DFT results

[r2SCAN+rVV10] polar orthorhombic (Pca21) ZrO2 with Ca on 6.25% of the cation sites and Nb on 12.5% of the cation sites, stress-free, one quasi-random Zr26Nb4Ca2O64 cell (remark: not checked against measurements): bulk modulus K (VRH) = 197 GPa, shear modulus (Voigt–Reuss–Hill average) = 98 GPa
[r2SCAN+rVV10] tetragonal (P42/nmc) HfO2 with Se on 3.12% of the anion sites, stress-free, Hf32O62Se2 cell (remark: not checked against measurements; the tetragonal cell is distorted, and is tetragonal only on average): bulk modulus K (VRH) = 170 GPa, shear modulus (Voigt–Reuss–Hill average) = 55 GPa
[HSE06 hybrid DFT] cation–anion codoped Pca2₁ Hf0.5Zr0.5O2 (Ta on 12.5% of cation sites, N on 6.25% of anion sites), unstressed, disorder represented by a single Hf14Zr14Ta4O60N4 quasirandom cell (remark: not checked against measurements): bulk modulus K (VRH) = 218 GPa, shear modulus (Voigt–Reuss–Hill average) = 115 GPa
[DFT-LDA] N,F-codoped polar orthorhombic Hf0.5Zr0.5O2 (Pca2_1) with N on 3.12% and F on 3.12% of the anion sites, unstressed, disorder represented by a single Hf16Zr16O60N2F2 quasirandom cell (remark: not checked against measurements): bulk modulus K (VRH) = 235 GPa, shear modulus (Voigt–Reuss–Hill average) = 113 GPa
[r2SCAN+rVV10] lanthanum- and chlorine-doped tetragonal ZrO2 (space group P42/nmc) with La on 6.25% of the cation sites and Cl on 3.12% of the anion sites, unstressed, disorder represented by a single Zr30La2O62Cl2 quasirandom cell (remark: not checked against measurements; the tetragonal cell is distorted, and is tetragonal only on average): bulk modulus K (VRH) = 184 GPa, shear modulus (Voigt–Reuss–Hill average) = 67 GPa
[r2SCAN+rVV10] vanadium- and nitrogen-doped tetragonal ZrO2 (space group P42/nmc) with V on 6.25% of the cation sites and N on 3.12% of the anion sites, unstressed, disorder represented by a single Zr30V2O62N2 quasirandom cell (remark: not checked against measurements): bulk modulus K (VRH) = 196 GPa, shear modulus (Voigt–Reuss–Hill average) = 59 GPa
[DFT-LDA] cation-codoped polar orthorhombic Hf0.5Zr0.5O2 containing Mg (6.25% of cation sites) and Ta (12.5% of cation sites), unstressed, disorder represented by a single Hf13Zr13Ta4Mg2O64 quasirandom cell (remark: not checked against measurements): bulk modulus K (VRH) = 218 GPa, shear modulus (Voigt–Reuss–Hill average) = 109 GPa
[r2SCAN+rVV10] vacancy-compensated, anion-doped Pca2₁ Hf0.5Zr0.5O2 with C on 3.12% of anion sites and 3.12% of O sites empty, unstressed, disorder represented by a single Hf16Zr16C2O60 quasirandom cell (remark: not checked against measurements): bulk modulus K (VRH) = 222 GPa, shear modulus (Voigt–Reuss–Hill average) = 102 GPa
[r2SCAN meta-GGA] polar orthorhombic (Pca21) Hf0.75Zr0.25O2 with Si on 3.12% of the cation sites, stress-free, one quasi-random Hf23Zr8SiO64 cell (remark: not checked against measurements): bulk modulus K (VRH) = 192 GPa, shear modulus (Voigt–Reuss–Hill average) = 100 GPa
[DFT-LDA] Pca2_1 Hf0.5Zr0.5O2:Mg with 3.12% Mg on the cation sublattice and 1.56% compensating plus 1.56% uncompensated V_O on the O sublattice, unstressed, disorder represented by a single Zr16Hf15MgO62 quasirandom cell (remark: not checked against measurements): bulk modulus K (VRH) = 222 GPa, shear modulus (Voigt–Reuss–Hill average) = 105 GPa
[r2SCAN+rVV10] aluminum- and hydrogen-doped tetragonal ZrO2 (space group P42/nmc) with Al on 3.12% of the cation sites and H on 1.56% of the anion sites, unstressed, disorder represented by a single Zr31AlO63H quasirandom cell (remark: not checked against measurements): bulk modulus K (VRH) = 188 GPa, shear modulus (Voigt–Reuss–Hill average) = 70 GPa
[DFT (PBEsol)] cation-codoped polar orthorhombic ZrO2 containing La (3.12% of cation sites) and V (3.12% of cation sites), unstressed, disorder represented by a single Zr30LaVO64 quasirandom cell (remark: not checked against measurements): bulk modulus K (VRH) = 183 GPa, shear modulus (Voigt–Reuss–Hill average) = 90 GPa